Simulation summary

formula	space group	case	functional	remark	ionization potential [eV]	experiment
In₂TeS	Pmn2₁, no. 31	(100)-oriented surface, film 4.2 angstroms in thickness	RPBE	-	5.22	-
AlIn₄Sb₅	Imm2, no. 44	(100)-oriented surface, film 6.9 angstroms in thickness	GGA-PBE	-	4.52	-
NaSbTe2	P3m1	(11-20) surface, 10.4 Å film	GGA-PBEsol	doubtful: the cells may differ in a second way, such as a distortion that only some of them made, so their differences needn't come from the stated change	4.96	-
Al₂InSb₃	P3m1, no. 156	(11-20)-oriented surface, film 4.5 angstroms in thickness	GGA-PBE	-	5.03	-
ilmenite-type MgSiO₃	-	(11-20)-oriented surface, film 7.1 angstroms in thickness	r²SCAN	-	6.94	-
Pb₅S₄Te	R-3m, no. 166	(11-20)-oriented surface, film 8.6 angstroms in thickness	optB86b-vdW	-	4.85	-
CsBiF6	-	(11-20) film, about 8 Å thick	HSE06@PBE	-	11.55	-
zinc-blende InP	F-43m, no. 216	(110)-oriented surface, film 6.3 angstroms in thickness	RPBE+D3(BJ)	-	5.27	ionisation energy 5.69 eV (zincblende, (110) face, 300 K, photoemission)
Pb₅S₄Se	Immm, no. 71	(010)-oriented surface, film 8.9 angstroms in thickness	HSE06@PBE	-	4.67	-
theta-Al₂O₃	C2/m, no. 12	(100)-oriented surface, film 11.6 angstroms in thickness	rev-vdW-DF2	-	7.12	-
Al₅PAs₃Sb	Imm2, no. 44	(010)-oriented surface, film 6.1 angstroms in thickness	HSE06	-	5.34	-
In3GaN4	Cm	(010) surface, 8.7 Å film	HSE06	-	5.93	-
Ga₂S₂Se	Imm2, no. 44	(100)-oriented surface, film 7.5 angstroms in thickness	PBEsol+D3(BJ)	-	6.16	-
2H-AlCuO₂	-	(11-20)-oriented surface, film 7.2 angstroms in thickness	GGA-PBE	-	4.72	-
In₃P₂Sb	Imm2, no. 44	(010)-oriented surface, film 12.9 angstroms in thickness	rSCAN	-	4.84	-
alpha-LiAlO2	R-3m	(11-20) surface, 12.7 Å film	TPSS	-	5.86	-
zircon-type ZrSiO₄	-	(110)-oriented surface, film 4.6 angstroms in thickness	LDA	-	8.07	-
ZrTiO4	C2/m	(100) surface, 10.1 Å film	HSE06	-	6.95	-
Mg₂SSe	R3m, no. 160	(11-20)-oriented surface, film 4.1 angstroms in thickness	GGA-PBE	-	6.09	-
vacancy-ordered double perovskite SnRb₂Br₆	-	(111)-oriented surface, film 6.4 angstroms in thickness	GGA-PBEsol	-	6.35	-
ZnCdTe₂	P3m1, no. 156	(11-20)-oriented surface, film 11.0 angstroms in thickness	GGA-PBEsol	-	5.28	-
Bi5SbTe9	Cm	sheet, 2 layers	PBE0@PBE	-	5.30	-
AuCsO	Cmcm, no. 63	(100)-oriented surface, film 8.7 angstroms in thickness	GGA-PBE	-	2.88	-
orthorhombic GaLaO₃	Pnma, no. 62	(100)-oriented surface, film 11.0 angstroms in thickness	GGA-PBE	-	5.94	-